Formula & Symmetry & Theory & ρ$_{calc}$ [g/cc] & Mean nearest-neighbour (NN) spacing [Å] & Unit cell dimension a [Å] & Cell parameter along the c axis [Å] & Average distance from the Zn site to its 4 nearest neighbors [Å] \\
\hline
ordered Zn$_{0.5}$Hg$_{0.5}$S$_{0.25}$Te$_{0.75}$ & R3m, rhombohedral & r²SCAN & 6.655 & 2.583 & 4.375 & 42.77 & 2.618 \\